Calculated properties

Task: estimate the HSE06, on r2SCAN+rVV10's cells result for KTaO₂ [P6₃/mmc].
Answer: HSE06 band gap change under 1% in-plane tensile strain -282 meV

Task: estimate the HSE06, on r2SCAN+rVV10's cells result for Zn₃TeS₂ [P3₁].
Answer: HSE06 band gap change under 1% in-plane tensile strain -115 meV

Q: What does HSE06, on r2SCAN+rVV10's cells give for K₇Na₇Ta₂Nb₁₂O₂₈ [P3̄]?
A: The HSE06 band gap change under 1% in-plane tensile strain is -248 meV.

Q: What does HSE06, on r2SCAN+rVV10's cells give for KMgAs [P4/nmm]?
A: The HSE06 band gap change under 1% in-plane tensile strain is -19 meV.